DFT results

Within r²SCAN, tetragonal C1 Hf1 In1 Sc2 (P4/mmm) is found to have a magnitude of the Hf quadrupole coupling constant of 5271 MHz, a highest nuclear quadrupole resonance frequency of hafnium of 1129 MHz, an indium electric field gradient (V_zz) of -0.69 ×10²¹ V/m², an electric field gradient asymmetry η at the indium nucleus of 0.00, a magnitude of the In quadrupole coupling constant of 12.9 MHz and a highest nuclear quadrupole resonance frequency of indium of 2.14 MHz.
triclinic Fe13 Ge2 (P-1) was studied in r²SCAN, where its smallest iron–iron separation d_min equals 2.42 Å and its minimum Fe–Ge interatomic distance equals 2.48 Å.
orthorhombic S1 Sc3 Se2 (Immm) was studied in r²SCAN, where its λ_dip (reflectance) equals 420 nm and its reflectivity at the dip equals 8 %.
Within r²SCAN, rhombohedral Fe1 Pt2 Sn4 (R-3m) is found to have a minimum Fe–Pt interatomic distance of 2.58 Å, a minimum Pt–Sn interatomic distance of 2.70 Å and a minimum Fe–Sn interatomic distance of 2.79 Å.
Within r²SCAN, cubic Gd1 Mg2 (Fd-3m) is found to have a maximum spin moment within an atomic sphere of 7.65 Bohr magnetons.
Within r²SCAN, orthorhombic Ca1 Sn4 (Cmcm) is found to have a spectral width of the hyperbolic regime of 0.00 eV and a mean interband ε″ (800–2500 nm) of 66.
orthorhombic Am3 Fe1 O6 (Cmc21) was studied in r²SCAN+U, where its formation energy per atom equals -2.94 eV/atom.
tetragonal Rh4 Ru1 Ti5 (P4/mmm) was studied in r²SCAN, where its N_3d(E_F) of Ti in states/(eV·Ti atom) equals 1.13, its N_4d(E_F) of Ru in states/(eV·Ru atom) equals 0.30 and its N_4d(E_F) of Rh in states/(eV·Rh atom) equals 0.73.